DFT results

We ran r²SCAN on orthorhombic InPd$_4$Bi$_3$ (space group No. 44) and found that its mean atomic volume is 21.9 Å^3/atom.
We ran r²SCAN on the (0 1 0) double perovskite La$_2$NiPtO$_6$ surface (11.3 Å film) and found that its electron affinity (EA) is 5.12 eV.
We ran r²SCAN on a neutral Ca-site vacancy ($\mathrm{V_{Ca}}$) in tetragonal Ca$_2$GaBi$_4$ (space group No. 139) (28-atom cell) and found that its mean outward relaxation of the nearest neighbours around the defect is -0.166 angstrom and its maximum displacement of a host atom from its unrelaxed position is 0.377 angstrom.
We ran r²SCAN on the (0 1 0) monoclinic SrYCuS$_3$ surface (space group No. 11) (5.8 Å film) and found that its average nearest-neighbor distance ⟨d$_{NN}$⟩ is 2.467 angstrom, its slab thickness d between the centres of the outermost atoms is 5.190 angstrom and its min. internuclear distance is 2.220 angstrom.
We ran r2SCAN+SOC on As substituting for Si (4-fold site) in La2TiRh4Si3 (space group C222) (1 in 9) and found that its density of states N(E) averaged over approximately E$_F$ ± 0.4 eV is 0.622 states/eV per atom.
We ran rev-vdW-DF2 on Zn2SbPI2 (space group Pm) and found that its optical absorption threshold at 10 per micron is 1.950 eV, its 589 nm reflectivity is 29.64 %, its index of refraction n for 589 nm light is 3.254, its optical constant k at λ = 589 nm is 0.636, its index of refraction n for 193 nm light is 1.482 and its optical constant k at λ = 193 nm is 1.638.
We ran SevenNet-0 (machine-learned potential) on the (1 0 0) tetragonal Rb$_2$NbO$_3$F surface (space group No. 107) (8.0 Å film) and found that its surface energy is 0.42 J/m^2.
When Sc4BiTe3 (space group Pmmm) is calculated with r²SCAN, the density of states N(E) averaged over approximately E$_F$ ± 0.4 eV is 0.716 states/eV per atom.
We ran GGA-PBEsol on the (0 0 1) orthorhombic Mg$_3$WN$_3$ surface (space group No. 63) (11.1 Å film) and found that its electron work function is 3.38 eV.
We ran GGA-PBEsol on a Se substitutional on Cl ($\mathrm{Se_{Cl}}$) in rhombohedral Cs$_2$TlTiCl$_6$ (space group No. 148) (1 in 18) and found that its theoretical largest energy gap near the Fermi level is 1.707 eV and its theoretical occupied-unoccupied gap is 0.000 eV.
We ran SCAN+rVV10 on a sheet of Hf4PtS10 (space group C2/m) (1 layer) (remark: doubtful: it includes the strain energy of another functional's geometry) and found that its formation enthalpy is -1.49 eV per atom.
We ran SCAN+rVV10 on a (100) film of Fr2SnI4 (about 12 Å thick (on the ordered crystal's own axes), with Cl for the outermost I) and found that its E$_{vac}$ − E$_{VBM}$ is 4.75 eV.
We ran GGA-PBEsol on rhombohedral SrCu (space group No. 166) (remark: doubtful) and found that its average electron speed at the Fermi level is 4.319 10⁵ m/s.
When monoclinic FeCoNi$_3$Pt$_3$ (space group No. 12) is calculated with r2SCAN+rVV10, the net magnetization is 1.16 μ_B/atom.
We ran PET-OMat-S (machine-learned potential) on a Te substitutional on Se ($\mathrm{Te_{Se}}$) in orthorhombic Ti$_3$NSe (space group No. 63) (1 in 6) and found that its energy of substitution is 1.39 eV.
When a neutral Rb vacancy in RbK4CuSb2 (space group R-3m) (32-atom cell) is calculated with r²SCAN, the theoretical largest energy gap near the Fermi level is 1.247 eV and the theoretical occupied-unoccupied gap is 0.000 eV.
When the (11-20) surface of SrPtGa (space group P-6m2) (10.8 Å film) is calculated with HSE06, the electron work function is 3.29 eV.
We ran GGA-PBEsol on monoclinic C$_8$N$_4$H$_{24}$BrCl (space group No. 4) and found that its incompressibility is 10 GPa.
When trigonal HfZrNb$_2$N$_4$ (space group No. 156) is calculated with HSEsol, the theoretical band gap is 0.00 eV.
When YTi2Ru3 (space group P4/mmm) is calculated with MS-PBEl (remark: doubtful: it includes the strain energy of another functional's geometry), the formation enthalpy is -0.60 eV per atom.
We ran GGA-PBEsol on trigonal KNaCu$_2$Te$_2$ (space group No. 164) and found that its mean atomic volume is 25.5 Å^3/atom.
We ran GGA-PBEsol on the (10-10) surface of NiIn6Bi2 (space group P-62m) (13.8 Å film) and found that its density of states N(E) averaged over approximately E$_F$ ± 0.2 eV is 0.507 states/eV per atom.
When a neutral Pd vacancy in LaPdAg2In4 (space group R-3m) (32-atom cell, from the pure elements) is calculated with MACE-MPA-0 (machine-learned potential), the ΔE$_f$ is 1.03 eV.
We ran OFR2 on Bi substituting for Ni in L12 Ni3Fe (space group Pm-3m) (1 in 24) (remark: doubtful) and found that its total magnetization of the cell is 37.58 μB.